| compound | space group | case | theory | remark | result | experiment |
|---|---|---|---|---|---|---|
| Li2CdSiS4 | I-4 | In substituting for Si, 1 in 4 | PBEsol | - | substitution energy 2.28 eV | - |
| LaScAgGa | F-43m | - | PBEsol | without LO-TO splitting | highest zone-center phonon 156 cm-1 | - |
| SnGeSi4N8 | Pm | - | PBEsol+D3 | - | volume 11.7 Å³/atom | - |
| Ba4PtP(001) surface | C2/c | slab thickness = 9.5 Å | HSE06 | - | density of states within about 0.2 eV of the Fermi level 0.704 states/eV per atom | - |
| Ti5Ge2Bi | Fmmm | Zn substituting for Ge, 1 in 8 | r²SCAN+SOC | - | density of states within about 0.4 eV of the Fermi level 1.005 states/eV per atom | - |
| Sc4PSeS2 | Imma | - | r2SCAN | - | volume 18.8 Å³/atom | - |
| FeRuZn6 | Cmcm | - | HSE06 | not the ground state | theoretical band gap 0.00 eV | - |
| CdS (cadmium(II) sulfide) | R3m | neutral sulfur vacancy (site 4 of 4), 32-atom simulation cell | revM06 | - | theoretical widest gap near the Fermi level 3.333 eV; theoretical gap between filled and empty levels 3.333 eV | undoped CdS (phase not stated): band gap = 2.43 eV (298 K, direct, bulk value) |
| Al5As2Sb3 | R3m | (11-20) surface, 8.4 Å film | PET-OMAD-S (machine-learned potential) | - | surface energy 0.60 J/m2 | - |
| VSnS2Se2 | Pm | - | LDA | - | density of states within about 0.2 eV of the Fermi level 0.495 states/eV per atom; spin polarisation near the Fermi level 47.75 %; largest spin moment on one atom 0.717 μB | - |
| Ba2ZnReO6 | Fm-3m | neutral barium vacancy, 40-atom simulation cell | PBEsol | doubtful: the moment doesn't fit the electron count, so bands are partly filled on this k-mesh | net spin moment of the cell 1.333 μB; largest spin moment on one atom 0.162 μB | - |
| ZnInSn | F-43m | gallium atom occupying a zinc lattice site, 1-in-8 replacement | r2SCAN | - | density of states within about 0.4 eV of the Fermi level 0.430 states/eV per atom | - |